Calculated properties

Q: What does r2SCAN give for FeCo₂ intermetallic (space group No. 139)?
A: The mean Bader basin volume V_Bader of Fe is 11.1 Å3 and the mean Bader basin volume V_Bader of Co is 11.1 Å3.